PBE gives In₂Te₅ (I4/m) (remark: doubtful) an electron effective mass m* of 0.32 m0. PBE+D3 predicts that matlockite-type BaFI (P4/nmm) (-0.8% uniaxial strain along [100]) has an electron effective mass m* of 0.46 m0. LDA predicts that ordered In₀.₅Al₁.₅O₃ (R3) has an electron effective mass m* of 0.38 m0. GFN1-xTB (tight binding) predicts that Se₃W (P4/ncc) (-1.5% biaxial (001) strain at constant perpendicular cell length) (remark: doubtful: it relaxed to a cell whose proportions differ from the given one's by over 8%) has an electron effective mass m* of 0.73 m0. PBEsol predicts that ZnSiN2 (P3m1) has an electron effective mass m* of 0.25 m0. PBEsol gives O₈Si₃Ti (P4̄m2) (same cell size and shape as GeSi₃O₈) (remark: doubtful) an electron effective mass m* of 2.11 m0. PBE predicts that GeO₂Zn (Cmc2₁) has an electron effective mass m* of 0.36 m0. PBEsol gives a 2D slab of BiSb₃Se₆ an electron effective mass m* of 0.11 m0. r2SCAN gives AgInO₆Ti₂ (I4̄2m) an electron effective mass m* of 0.39 m0. PW91 gives ordered AlP₀.₇₅As₀.₂₅ (Cm) (remark: doubtful) an electron effective mass m* of 0.33 m0. PBE gives ordered Mg₀.₂₅Zn₀.₇₅Sn₀.₅Si₀.₅N₂ (C2) (uniaxially strained by +2.4% along [100]) an electron effective mass m* of 0.19 m0. r2SCAN predicts that Bi₃GeS₇Sb (P3m1) has an electron effective mass m* of 0.25 m0. GLLB-SC gives a 2D slab of Bi₂Te₃ (uniaxially strained by +2% along a shortest lattice vector) an electron effective mass m* of 0.11 m0. PBEsol predicts that ordered Mg₀.₅Zn₀.₅O (Cm) (uniaxially strained by +1.2% along [010]) has an electron effective mass m* of 0.26 m0. GLLB-SC gives ordered Si₂.₇₅Ge₀.₂₅N₄ (P1) an electron effective mass m* of 0.52 m0. rev-vdW-DF2 gives SnBr4 (P21/c) (+1.5% shear strain between [010] and [001]) an electron effective mass m* of 0.62 m0. r2SCAN+rVV10 predicts that LaLuTa2O8 (C2) (-3.6% biaxial strain in the (100) plane, other dimensions held) has an electron effective mass m* of 1.62 m0. LDA predicts that ordered MgS₀.₅Se₀.₅ (R3̄m) ((112̄0) biaxial strain, ε = +2.4%) (remark: doubtful) has an electron effective mass m* of 0.31 m0. PBE predicts that InAl3P4 (R3m) (+0.75% biaxial strain in the (10-10) plane) (remark: doubtful) has an electron effective mass m* of 0.35 m0. PBE gives ordered ScIn₀.₅Ga₀.₅Se₃ (R3) an electron effective mass m* of 0.43 m0. LDA predicts that BaSrHfZrO6 (Pmmm) (-0.5% uniaxial strain along [001]) has an electron effective mass m* of 0.47 m0. r2SCAN gives Ga₂InO₆Sc (P3m1) an electron effective mass m* of 0.27 m0. GLLB-SC gives BaGaLiP₂ (I4̄m2) (uniaxially strained by +2% along [001]) an electron effective mass m* of 0.38 m0. PBEsol gives Ge₂Si (I4̄m2) ((110) biaxial strain, ε = -1%) an electron effective mass m* of 0.26 m0. PBEsol+D3 gives BiBrSe (Pnma) (same cell size and shape as BiSBr) an electron effective mass m* of 0.28 m0. PBE+U gives MgNi₂O₃ (P3̄m1) an electron effective mass m* of 0.32 m0. revPBE+D3(BJ) predicts that KNaZn2F6 (Fm-3m) (+3% uniaxial strain along [001]) has an electron effective mass m* of 0.46 m0. r2SCAN gives ordered In₀.₇₅Ga₀.₂₅N (P3m1) (remark: doubtful: the gap is so narrow that the bands may be inverted) an electron effective mass m* of 0.04 m0. In the lab, unstrained GaN (P63mc) shows an electron mass of 0.2 m_e. GLLB-SC predicts that wurtzite GaN (P63mc) (+1% biaxial strain in the (0001) plane) has an electron effective mass m* of 0.19 m0. rev-vdW-DF2 predicts that HfPtS4 (P2/m) (+1.6% uniaxial strain along [001]) has an electron effective mass m* of 0.41 m0. PBE predicts that Li₄Mn₃Nb₃O₁₆Te₂ (Cm) (uniaxial [010] strain of +2.4%, laterally clamped) (remark: not the ground state) has an electron effective mass m* of 2.20 m0. GLLB-SC gives Na3AlP2 (C2/c) an electron effective mass m* of 0.55 m0.